Computed values

At the r2SCAN level, a neutral missing In atom in Ca5Cu2In in Fmmm (cell size N_atoms = 32) shows an average outward displacement of the defect's nearest neighbors of 0.035 angstrom and a largest host-atom relaxation distance of 0.183 angstrom. At the r²SCAN+D3(BJ) level, a neutral S vacancy (site 4 of 8) in HfSnS4 in P3m1 (48-atom cell) shows an average outward displacement of the defect's nearest neighbors of 0.000 angstrom and a largest host-atom relaxation distance of 0.693 angstrom.